First-principles data

With transition-state theory on optB88-vdW//r²SCAN+rVV10, we obtain for the reaction [C3H7O]* + HfCl4 → Cl* + [C3H7O]HfCl3 at a full inhibitor layer of isopropanol (bound by iPrOH → C3H7O* + ½ H2; 3.4 per nm²) on clean copper (111) surface (surface cell area 1.48 nm², p = 10 Pa) (remark: not checked against measurements; an upper limit; with estimated vibrations) a common logarithm of the net per-site reaction rate in s⁻¹ at 150 °C, competition from other reactions ignored of 4.2, a common logarithm of the net per-site reaction rate in s⁻¹ at 250 °C, competition from other reactions ignored of 4.1 and a common logarithm of the net per-site reaction rate in s⁻¹ at 350 °C, competition from other reactions ignored of 4.1. Calculations on (ethylcyclopentadienyl)(pyrrolyl)ruthenium adsorbed on a full inhibitor layer of aniline (bound by aniline → C6H6N* + ½ H2; 4.5 per nm²) on clean (100) surface of TiN (surface cell area 1.78 nm², p = 10 Pa) with transition-state theory on r²SCAN+rVV10 (remark: not checked against measurements; its electronic state is in doubt; with estimated vibrations) yield a log10 of the equilibrium fractional coverage by the intact molecule at 250 °C, ignoring reactions of -8.9. With transition-state theory on r²SCAN+rVV10, we obtain for the reaction [C2F3O2]* + HfCl4 → Cl* + [C2F3O2]HfCl3* at a full inhibitor layer of CF3COOH (bound by CF3COOH → C2O2F3* + ½ H2; 6.3 per nm²), less one molecule per cell, on clean ruthenium (0001) surface (surface cell area 1.57 nm², p = 10 Pa) (remark: not checked against measurements; from a constrained structure, not a true saddle; the top may be a constrained point on the way into the layer; with estimated vibrations) a log10 of the first-order pre-exponential factor for reaction of the adsorbed species in s⁻¹ at 250 °C of 12.0 and a log10 k$_{fwd}$ (k$_{fwd}$ in s⁻¹, adsorbed reactant) at 250 °C of 0.7. With ωB97M-V//r²SCAN+rVV10, we obtain for the reaction Si-H* + Hf(NEtMe)4 → Si-NEtMe* + HfH(NEtMe)3 (Hf(NEtMe)4 = tetrakis(ethylmethylamido)hafnium) on 4H-SiC(0001) with 1 ML of H (one atop each surface Si) (1.56 nm² supercell) (remark: not checked against measurements; on the hexagonally stacked one of this polytype's two terraces; the gaseous product is hardly bound there) an energy of the adsorbed products relative to the separated reactants of 1.46 eV.